DFT results

r2SCAN gives Zn segregated at the Σ7 (321)[1̄11] symmetric tilt grain boundary in fcc Rh (substituting on the most compressed Rh site, one solute atom per 0.81 nm²) (remark: this method missed its lab check) a ΔE_seg (bulk Rh substitutional reference, negative = exothermic segregation) of 0.01 eV.